Compound, Case, Theory, Remark, Result
amorphous gallium zinc oxide with an atomic Ga:Zn ratio of 2:1, "Ga atom (bonded to 3 O and 1 H; to 4 O without the defect; 1.69 Å from the defect) at interstitial H (charge -1; as H on metal; nearest metals Zn at 1.7 Å, Ga at 1.7 Å, Ga at 3.2 Å, Ga at 3.3 Å and Ga at 3.4 Å)", r²SCAN, such values missed their lab check; a learned potential made the glass; usually not the lowest form at this charge; includes a lasting rearrangement of the glass, C_Q(⁷¹Ga) 24.6 MHz; asymmetry parameter of the nuclear quadrupole interaction 0.55
amorphous In-Ga oxide (In:Ga = 1:5), "Ga atom (bonded to 5 O at 1.88 to 2.13 Å), defect-free, quenched sample 8", r2SCAN with semicore states, such values missed their lab check; a learned potential made the glass, C_Q(⁷¹Ga) 14.8 MHz